HfCl₂Br₂ [P2/c]
functional: PET-MAD-S 1.6+D3(BJ) (machine-learned potential)
GH: 6.69 GPa
Young's modulus (Voigt–Reuss–Hill average): 17.12 GPa
ν_VRH: 0.279

Na₉TaV₂Te₁₂ [P3m1]
functional: PET-MAD-S 1.6 (machine-learned potential)
GH: 7.20 GPa
Young's modulus (Voigt–Reuss–Hill average): 19.46 GPa
maximum zone-centre vibrational frequency of the computational cell: 313.2 cm^-1
ν_VRH: 0.351
polycrystalline longitudinal sound velocity: 2.638 km/s
polycrystalline shear wave velocity: 1.265 km/s

Cs₂MgCrH₆ [P-3m1]
functional: DFT (PBEsol)
GH: 11.25 GPa
Young's modulus (Voigt–Reuss–Hill average): 28.30 GPa
C11: 31.33 GPa
C12: 12.67 GPa
C13: 0.91 GPa
C33: 95.32 GPa

strontium metaniobate (SrNb₂O₆) [Pbam]
functional: SevenNet-0 (machine-learned potential)
GH: 45.46 GPa
Young's modulus (Voigt–Reuss–Hill average): 117.8 GPa
maximum zone-centre vibrational frequency of the computational cell: 855.1 cm^-1
ν_VRH: 0.295
polycrystalline longitudinal sound velocity: 5.664 km/s
polycrystalline shear wave velocity: 3.055 km/s

cubic perovskite lead metagermanate
functional: DFT (r2SCAN)
GH: 120.6 GPa
Young's modulus (Voigt–Reuss–Hill average): 299.6 GPa
C11: 303.4 GPa
C12: 138.0 GPa
C44: 155.4 GPa
ν_VRH: 0.241

CaCdV2O7 [C2]
functional: DFT (r2SCAN)
GH: 30.23 GPa
Young's modulus (Voigt–Reuss–Hill average): 81.22 GPa
Ca₂V₂O₇–Cd₂V₂O₇ mixing energy (C2/m endmembers as reference): 2.050 meV/atom
ν_VRH: 0.343
polycrystalline longitudinal sound velocity: 5.738 km/s
polycrystalline shear wave velocity: 2.803 km/s

SnPbGe₃Si [Cm]
functional: SevenNet-l3i5 (machine-learned potential)
GH: 18.31 GPa
Young's modulus (Voigt–Reuss–Hill average): 49.59 GPa
maximum zone-centre vibrational frequency of the computational cell: 330.2 cm^-1
SnGe₄Si–SnPb₄Si mixing energy (Cm endmembers as reference): 50.21 meV/atom
ν_VRH: 0.355
polycrystalline longitudinal sound velocity: 3.785 km/s

MnPd4Cu2Ni2 [Imm2]
functional: MACE-MPA-0 (machine-learned potential)
GH: 61.98 GPa
Young's modulus (Voigt–Reuss–Hill average): 164.1 GPa
maximum zone-centre vibrational frequency of the computational cell: 233.5 cm^-1
MnPd₄Cu₄–MnPd₄Ni₄ mixing energy (I4/mmm endmembers as reference): 5.421 meV/atom
ν_VRH: 0.324
polycrystalline longitudinal sound velocity: 4.916 km/s

Pd₅Au₄Ag₂ [P-1]
functional: SevenNet-l3i5 (machine-learned potential)
GH: 35.75 GPa
Young's modulus (Voigt–Reuss–Hill average): 98.69 GPa
ν_VRH: 0.380
polycrystalline longitudinal sound velocity: 3.662 km/s
polycrystalline shear wave velocity: 1.610 km/s
Debye temperature ΘD from the average sound velocity: 211.2 K

TaNb3N4 [Imm2]
functional: PET-OMAD-S (machine-learned potential)
GH: 191.7 GPa
Young's modulus (Voigt–Reuss–Hill average): 474.6 GPa
ν_VRH: 0.238

CaLaAgTe₃ [P2₁/m]
functional: SevenNet-l3i5+D3(BJ) (machine-learned potential)
GH: 18.06 GPa
Young's modulus (Voigt–Reuss–Hill average): 46.68 GPa
ν_VRH: 0.292
polycrystalline longitudinal sound velocity: 3.149 km/s
polycrystalline shear wave velocity: 1.706 km/s
Debye temperature ΘD from the average sound velocity: 182.7 K

AgInTeSe [I2₁2₁2₁]
functional: PET-MAD-S 1.6+D3(BJ) (machine-learned potential)
GH: 12.61 GPa
Young's modulus (Voigt–Reuss–Hill average): 34.64 GPa
AgInTe₂–AgInSe₂ mixing energy (I-42d endmembers as reference): 7.937 meV/atom
ν_VRH: 0.373
polycrystalline longitudinal sound velocity: 3.256 km/s
polycrystalline shear wave velocity: 1.464 km/s

V₃WC₄ [Fmm2]
functional: PET-OMat-S (machine-learned potential)
GH: 181.2 GPa
Young's modulus (Voigt–Reuss–Hill average): 458.9 GPa
maximum zone-centre vibrational frequency of the computational cell: 660.7 cm^-1
VC–WC mixing energy (P-6m2 endmembers as reference): -0.041 meV/atom
ν_VRH: 0.266
polycrystalline longitudinal sound velocity: 8.246 km/s

PtNiSi2 [P21/m]
functional: SevenNet-0 (machine-learned potential)
GH: 39.72 GPa
Young's modulus (Voigt–Reuss–Hill average): 110.4 GPa
ν_VRH: 0.389
polycrystalline longitudinal sound velocity: 4.857 km/s
polycrystalline shear wave velocity: 2.068 km/s
Debye temperature ΘD from the average sound velocity: 289.8 K

Ba₅SSe₄ [Immm]
functional: MACE-MPA-0 (machine-learned potential)
GH: 23.80 GPa
Young's modulus (Voigt–Reuss–Hill average): 60.07 GPa
ν_VRH: 0.262
polycrystalline longitudinal sound velocity: 3.954 km/s
polycrystalline shear wave velocity: 2.246 km/s
Debye temperature ΘD from the average sound velocity: 224.3 K

FrCuAs [C2/m]
functional: PET-MAD-S 1.6 (machine-learned potential)
GH: 10.98 GPa
Young's modulus (Voigt–Reuss–Hill average): 28.69 GPa
ν_VRH: 0.307
polycrystalline longitudinal sound velocity: 2.506 km/s
polycrystalline shear wave velocity: 1.323 km/s
Debye temperature ΘD from the average sound velocity: 138.8 K